Computed values

[SCAN+rVV10] Rb2K3LiO2Te (Pmm2, No. 25) (remark: doubtful): hole conductivity effective mass (directional harmonic mean) = 2.405 m_e
[r2SCAN meta-GGA] Cu3AgBr4 (copper silver bromide) (P-43m, No. 215): hole conductivity effective mass (directional harmonic mean) = 0.674 m_e, ΔE_mix vs. F-43m CuBr and F-43m AgBr = 9.388 meV per atom